r2SCAN+rVV10//rev-vdW-DF2 run on CH2CH on O/Mo(110) at an O precoverage of 8.0 atoms/nm², 1.12 nm² cell (remark: the same calculation in rev-vdW-DF2 missed its lab check on clean surfaces; the layer rearranges into a higher form than its reference, and a lower one may exist; an adsorbed state may be short-lived) finished: change in adsorption energy relative to the clean surface (positive = weaker binding) = 0.89 eV
r2SCAN+rVV10//rev-vdW-DF2 run on N2 on O/Rh(111) at an O precoverage of 9.9 atoms/nm², 1.01 nm² cell (remark: the same calculation in rev-vdW-DF2 missed its lab check on clean surfaces; the search may have missed a lower arrangement of the layer; the slab's lower magnetic state isn't used; it binds differently on the clean surface) finished: change in adsorption energy relative to the clean surface (positive = weaker binding) = 0.59 eV
optB88-vdW//rev-vdW-DF2 run on atomic H adsorbed on Ru(0001) precovered with 1.3 dmbd per nm², 1.59 nm² cell, dmbd: 2,3-dimethylbutadiene (remark: the same calculation in rev-vdW-DF2 missed its lab check on clean surfaces; the clean surface's cell may differ in width) finished: change in adsorption energy relative to the clean surface (positive = weaker binding) = 0.09 eV
optB88-vdW//rev-vdW-DF2 run on Si2H6* on Si-terminated tetragonal MoSi2(112) with O* preadsorbed at 12.1 nm⁻², 1.24 nm² cell (remark: the same calculation in rev-vdW-DF2 missed its lab check on clean surfaces; the surface itself rearranges; the layer has a lower arrangement that the search missed; may include a further rebuilding of the surface; it binds differently on the clean surface) finished: change in adsorption energy relative to the clean surface (positive = weaker binding) = -0.27 eV
r2SCAN+rVV10//rev-vdW-DF2 run on Al(C2H5)3_ad on the NiAl(110) facet terminated by both Al and Ni and already bearing Cl adatoms at an areal density of 6.4 nm⁻², 0.94 nm² cell (remark: the same calculation in rev-vdW-DF2 missed its lab check on clean surfaces; the layer rearranges into a higher form than its reference, and a lower one may exist; it may split as it lands; the search may have missed a lower arrangement of the layer; it binds differently on the clean surface) finished: change in adsorption energy relative to the clean surface (positive = weaker binding) = 0.52 eV
RPBE//rev-vdW-DF2 run on Cu(acac)2 adsorbed on Al-terminated θ-CuAl2(001) precovered with 5.5 C2H5 per nm², 1.83 nm² cell, acac: acetylacetonate (remark: the same calculation in rev-vdW-DF2 missed its lab check on clean surfaces; the surface itself rearranges; it may split as it lands; a bond is so stretched that an adsorbate may be little more than its pieces; it binds differently on the clean surface) finished: change in adsorption energy relative to the clean surface (positive = weaker binding) = 2.57 eV
rev-vdW-DF2 run on H adsorbed on the Ir(111) surface with 1.9 preadsorbed EtCp ligands per nm², 1.61 nm² cell (remark: this method missed its lab check on clean surfaces; the clean surface's cell may differ in width) finished: change in adsorption energy relative to the clean surface (positive = weaker binding) = 0.14 eV
r2SCAN+rVV10//rev-vdW-DF2 run on SiH4 adsorbed on the Ni/Si-terminated (111) surface of NiSi at an acetylacetonate precoverage of 1.9 nm⁻², 1.54 nm² cell, acac: acetylacetonate (remark: the same calculation in rev-vdW-DF2 missed its lab check on clean surfaces; the clean surface's cell may differ in width) finished: change in adsorption energy relative to the clean surface (positive = weaker binding) = -0.05 eV
rev-vdW-DF2 run on SiH3SiHSiH3 adsorbed on Ru/Si-terminated CsCl-type RuSi(110) precovered with 1.2 dmbd per nm², 1.7 nm² cell, dmbd: 2,3-dimethylbutadiene (remark: this method missed its lab check on clean surfaces; a bond is so stretched that an adsorbate may be little more than its pieces; an adsorbed state may be short-lived; the clean surface's cell may differ in width) finished: change in adsorption energy relative to the clean surface (positive = weaker binding) = 0.46 eV